Calculated properties

| Compound | Symmetry | System | Method | Remark | Result |
|---|---|---|---|---|---|
| gaseous HBr⁺ | - | doublet, cation of: hydrogen bromide | ωB97X-D3(BJ) | - | Hirshfeld atomic charge of Br 0.77 e; Hirshfeld atomic charge of H 0.23 e; integrated spin density on the Br atom (Hirshfeld partitioning) 0.98; integrated spin density on the H atom (Hirshfeld partitioning) 0.01 |
| Ti-substituted In₂O₃ (Ia-3, 3.12% of In atoms replaced, dopant density 9.5×10²⁰ cm⁻³) | - | dopants: neutral and periodic, site neighbors: 6 O, lattice: undoped r2SCAN, site symmetry: 2, SOC: off | TASK on r²SCAN geometries | not checked against measurements; another form is close in energy, and other methods may prefer it | mean energy of the second-lowest Ti d level in the conduction band (above the valence band edge) 5.90 eV; bottom of the second-lowest Ti d level in the conduction band (above the valence band edge) 5.47 eV; top of the second-lowest Ti d level in the conduction band (above the valence band edge) 6.34 eV; filling of the second-lowest Ti d level in the conduction band 0.0 %; share on Ti of the second-lowest Ti d level in the conduction band 44 % |
| free pair of neutral strontium and rhodium atoms | - | lowest-energy electronic solution found, vs. two non-interacting atoms | scalar-relativistic CCSD(T) | not checked against measurements; less sure, as one determinant describes the pair poorly | pair interaction energy at an interatomic distance of 1.8 Å 0.966 eV; pair interaction energy at an interatomic distance of 2 Å -1.094 eV; pair interaction energy at an interatomic distance of 2.2 Å -1.519 eV |
| otherwise Cl-saturated Si(001)(2×1) | - | reaction GeH3C4H9(g) → GeH2C4H9* + H* (dissociative adsorption) at the two atoms of one dimer (bare Si and bare Si), 2.36 nm² supercell | rev-vdW-DF2//r²SCAN+rVV10 | not checked against measurements | adsorption energy prior to reaction, negative for binding -1.02 eV; E_rxn (product vs. separated reactants) -2.20 eV; reaction energy relative to the separated reactants, product at the best site found -2.60 eV |
| zinc-blende SiGe | F-43m | vacancy of Si next to interstitial H, an ordered alloy, charge -1, spin 1, about C3v symmetry, nucleus: Ge with 3 Si at 2.40 to 2.43 Å and 1 H at 2.74 Å, with the most spin, mean of 3 alike | PBEsol on HSE06 geometries | the isotropic part lacks core polarization | a_iso(⁷³Ge) -79.6 MHz; ⁷³Ge anisotropic hf coupling A_aniso (A∥ = A_iso + 2A_aniso) -4.87 MHz |
| amorphous HfO₂ with 6.7 OH/nm² | - | reaction [C4H9S]* + Hf(MeCp)2Me2 → Me* + [C4H9S]Hf(MeCp)2Me (Hf(MeCp)2Me2 = dimethylbis(methylcyclopentadienyl)hafnium) at a full inhibitor layer of butanethiol (bound by BuSH + OH* → C4H9S* + H2O; 3.3 per nm²), 10 Pa gas pressure, 1.19 nm² cell | transition-state theory on ωB97M-V//r²SCAN+rVV10 | not checked against measurements; an unconfirmed saddle; one patch of a glass that a learned potential made; with estimated vibrations | Arrhenius E_a of the reaction from the adsorbed state at 250 °C 1.28 eV; base-10 logarithm of the unimolecular rate constant from the adsorbed state in s⁻¹ at 250 °C -1.4; log10 of the reactive sticking coefficient at 250 °C -11.6 |
| gas-phase reaction W(NH2)5 → W(NH2)4 + NH2 | - | - | a collision-limit estimate on ωB97M-V//PBE0-D3(BJ) | not checked against measurements; a ground state's spin is unsure | common logarithm of an upper bound on the high-pressure-limit rate constant in s⁻¹ at 200 °C -19.0; common logarithm of an upper bound on the high-pressure-limit rate constant in s⁻¹ at 300 °C -12.7; common logarithm of an upper bound on the high-pressure-limit rate constant in s⁻¹ at 400 °C -8.3 |
| Al(100) + 3.1 Cl/nm² (adsorbed on the bare surface) | - | removal of one surface atom as AlCl3(g), 1.27 nm² supercell | RPBE//r²SCAN+rVV10 | not checked against measurements; a rebuilt layer, which a real surface needn't reach; an upper bound | ΔE_rem (minimum over sites found, any ligands supplied by the surface) 0.72 eV |
| thermal ALD of NiSi2 on Si-terminated NiSi2(111) from Ni(dmap)2, then SiH4 | - | doses: 10 Pa for 2 s then 100 Pa for 10 s, with 5 s purges, dmap: 1-dimethylamino-2-propoxide | a mean-field microkinetic model on RPBE//rev-vdW-DF2 (worse than guessing on published processes) | this model missed its lab check; growth from the precursor alone may be false; the model has no sink for the precursor's carbon, so any that stays limits growth; saturation is unsure, as dense layers rebuild the surface; no growth of NiSi2; that may be false, as this functional puts deposition too far uphill | net GPC (Ni, 400 °C) 0.00 atoms/nm²; net GPC (Si, 400 °C) 0.00 atoms/nm² |
| NiAl | Pm-3m | (210) surface, unreconstructed, vicinal to (110), lowest-energy edge termination in PBEsol at midway chemical potentials, whose least coordinated atom is Al with 8 neighbours, with 0.5 more Al atoms per period than the crystal and its terraces would have | DFT (PBEsol) | not checked against measurements | surface energy γ (chemical potentials midway between the pure elements' limits) 2.01 J/m2 |
| vacancy of B beside a vacancy of N in free-standing monolayer h-BN | - | - | r²SCAN+rVV10 | an unsure charge correction; such values missed their lab check | ε(-/2-) − E_v 5.85 eV; ε(-1/-2) vs. vacuum -0.19 eV |
| 4H-SiC(0001) with a monolayer of OH (one on each top-layer Si) | - | etch step (*C)3Si(OH) + H2O(g) → (*C)2Si(OH)2 + *CH (H2O breaking the Si-C back bond), cell area 0.98 nm² | r²SCAN+rVV10 | on the hexagonally stacked one of this polytype's two terraces | pre-reaction highest occupied energy level of the slab with respect to vacuum -5.79 eV; E_LUMO − E_vac of the slab before reaction -3.01 eV; Δμ_⊥ per cell (initial surface → adsorbed products, outward positive) -0.01 e Å |